- a Si vacancy with added 4 H near the interface of nitrided SiO2 on 4H-SiC(11-20), 2.2 Å into the 4H-SiC from interface 1: HSE06 (remark: one site in one model) total spin magnetisation in charge state +2 0.00 Bohr magnetons
- an O vacancy with added 2 F near the interface of amorphous SiO2 on amorphous InGaZnO4 (model 2), 1.2 Å into the amorphous InGaZnO4 from interface 1: HSE06 (remark: one site in one model) total spin magnetisation in charge state 0 0.00 Bohr magnetons